1. Ba2Cu2ThS5(001) surface in C2/m, terminated by S over Th, from the bulk band edges: HSE06 ionization potential 4.97 eV
2. Sc8Ru2Ga(010) surface in Imm2, terminated by a half layer of Sc2Ga over Sc: r2SCAN work function 3.08 eV